Within transition-state theory on HSE06-D3(BJ)//r2SCAN+rVV10, bis(tert-butylimido)bis(dimethylamido)molybdenum adsorbed on a full inhibitor layer of bis(dimethylamino)dimethylsilane (bound by SiMe2(NMe2)2 + H* → SiC4H12N* + C2H7N; 2.1 per nm²), less one molecule per cell, on a-SiO₂ with an OH site density of 4.1 sites/nm² (A = 1.45 nm² per cell) (remark: not checked against measurements; one patch of a glass that a learned potential made; the reference layer relaxed to a lower form; the slab has a lower form; with estimated vibrations) is found to have a molecular desorption activation energy from the local Arrhenius slope at 250 °C of 0.88 eV, a log10[k_des,mol (s⁻¹)] at 150 °C of 9.2, a log10[k_des,mol (s⁻¹)] at 250 °C of 11.2 and a log10[k_des,mol (s⁻¹)] at 350 °C of 12.5.